According to r2SCAN and r2SCAN+rVV10, BaAg2GeSeS3 in Cm has a maximum electronic contribution to the Pockels coefficient of 1.35 pm/V.

At the r2SCAN + SOC level, BiCdS2Br in C2/m shows an intrinsic conductivity normalised by the scattering time τ along the axis of highest σ at 900 K of 0.00048 ×10¹⁸ per Ω m s, a second-largest principal value of intrinsic σ/τ at 900 K of 0.00012 ×10¹⁸ per Ω m s and a smallest eigenvalue of the σ/τ tensor at zero doping and 900 K of 7.8e-05 ×10¹⁸ per Ω m s.

Experimentally, SrRuO3 (Pnma) has a linear thermal expansion coefficient of 10.3 10⁻⁶/K (mean coefficient, undoped, dilatometry and HT-XRD). At the r²SCAN level, orthorhombic SrRuO3 shows a thermal expansion coefficient along the a axis at 300 K of 5.0 ppm/K, an axial thermal expansivity (1/b)(db/dT) at 300 K of 9.5 ppm/K and a c-axis CTE at 300 K of 10.5 ppm/K.

According to r²SCAN, Ti2S in Pnnm (at a temperature of 300 K) has a 50% quantile of the κ_L-weighted phonon frequency distribution of 105 cm-1 and a 90% quantile of the κ_L-weighted phonon frequency distribution of 195 cm-1.